## amorphous solid Ta45Al30C25, melt-quench model
PBEsol results
remark: some light atoms bonded to each other; a learned potential made the glass
minimum C–C interatomic distance: 1.47 Å
min. C-to-Al NN distance: 1.91 Å
min. C-to-Ta NN distance: 2.01 Å
minimum Al–Al interatomic distance: 2.49 Å
min. Al-to-Ta NN distance: 2.55 Å
minimum Ta–Ta interatomic distance: 2.65 Å

## ruthenium in P6_3/mmc, C atoms dispersed at random in the lattice interstices, 12.0 defects per 100 lattice sites
PBEsol results
shortest C–C distance: 2.62 Å
smallest separation between any carbon atom and its nearest ruthenium neighbour: 1.94 Å
shortest Ru–Ru distance: 2.51 Å

## tantalum carbide in Fm-3m, randomly distributed C vacancies, C-site fraction 12%, overall site fraction 5.8/100
PBEsol results
shortest C–C distance: 3.08 Å
smallest separation between any carbon atom and its nearest tantalum neighbour: 2.11 Å
shortest Ta–Ta distance: 3.01 Å

## ZrN in Fm-3m, randomly placed C atoms on N sites, 2.9 per 100 lattice sites, or 6% of the N sites
PBEsol results
shortest C–C distance: 3.24 Å
smallest separation between any carbon atom and its nearest nitrogen neighbour: 3.21 Å
smallest separation between any carbon atom and its nearest zirconium neighbour: 2.26 Å
shortest N–N distance: 3.19 Å
smallest separation between any nitrogen atom and its nearest zirconium neighbour: 2.26 Å
shortest Zr–Zr distance: 3.20 Å

## Co in P63/mmc, randomly placed interstitial C atoms, 6.2 per 100 lattice sites, begun with parallel moments
PBEsol results
shortest C–C distance: 2.61 Å
smallest separation between any carbon atom and its nearest cobalt neighbour: 1.80 Å
shortest Co–Co distance: 2.33 Å

## iridium in Fm-3m, C atoms dispersed at random in the lattice interstices, 5.8 defects per 100 lattice sites
PBEsol results
shortest C–C distance: 2.81 Å
smallest separation between any carbon atom and its nearest iridium neighbour: 1.97 Å
shortest Ir–Ir distance: 2.59 Å

## scandium trialuminide in Pm-3m, C atoms dispersed at random in the lattice interstices, 5.8 defects per 100 lattice sites
PBEsol results
shortest C–C distance: 2.96 Å
smallest separation between any carbon atom and its nearest scandium neighbour: 2.15 Å
smallest separation between any carbon atom and its nearest aluminum neighbour: 2.00 Å
shortest Sc–Sc distance: 3.80 Å
smallest separation between any scandium atom and its nearest aluminum neighbour: 2.79 Å
shortest Al–Al distance: 2.80 Å

## rhodium aluminide in Pm-3m, C atoms dispersed at random in the lattice interstices, 6.1 defects per 100 lattice sites
PBEsol results
remark: a cell changed shape, which a film might not allow
shortest C–C distance: 2.65 Å
smallest separation between any carbon atom and its nearest aluminum neighbour: 1.85 Å
smallest separation between any carbon atom and its nearest rhodium neighbour: 1.93 Å
shortest Al–Al distance: 2.62 Å
smallest separation between any aluminum atom and its nearest rhodium neighbour: 2.38 Å
shortest Rh–Rh distance: 2.77 Å

## cobalt disilicide in Fm-3m, C atoms dispersed at random in the lattice interstices, 12.1 defects per 100 lattice sites, starting position selected by DFT screening
PBEsol results
remark: the interstitials may not be on their most stable site; the lattice partly rebuilt itself on relaxing; some light atoms bonded to each other; not fully relaxed
shortest C–C distance: 1.45 Å
smallest separation between any carbon atom and its nearest cobalt neighbour: 1.73 Å
smallest separation between any carbon atom and its nearest silicon neighbour: 1.75 Å
shortest Co–Co distance: 2.71 Å
smallest separation between any cobalt atom and its nearest silicon neighbour: 2.12 Å
shortest Si–Si distance: 2.34 Å

## Ta in Im-3m, randomly placed interstitial C atoms, 6.0 per 100 lattice sites
PBEsol results
shortest C–C distance: 2.97 Å
smallest separation between any carbon atom and its nearest tantalum neighbour: 1.96 Å
shortest Ta–Ta distance: 2.57 Å

## nickel disilicide in Fm-3m, C atoms dispersed at random in the lattice interstices, 12.1 defects per 100 lattice sites
PBEsol results
remark: the lattice partly rebuilt itself on relaxing; a cell changed shape, which a film might not allow
shortest C–C distance: 2.86 Å
smallest separation between any carbon atom and its nearest nickel neighbour: 1.87 Å
smallest separation between any carbon atom and its nearest silicon neighbour: 1.80 Å
shortest Ni–Ni distance: 2.51 Å
smallest separation between any nickel atom and its nearest silicon neighbour: 2.16 Å
shortest Si–Si distance: 2.29 Å